When TaRbO3 [Pm-3m, No. 221] (same cell size and shape as KTaO3) is calculated with DFT-PBEsol (remark: doubtful: two programs disagree under PBEsol), the min. optical phonon freq. at Γ (imag. as negative) is 83.60 cm^-1.
When Hf2N [Pnnm, No. 58] is calculated with DFT-r2SCAN (remark: without LO-TO splitting), the ω_max(Γ) is 555 cm^-1.